DFT results

PBEsol predicts that NaTlS₂ (#122) has a crystallographic density Dx of 4.38 g cm⁻³.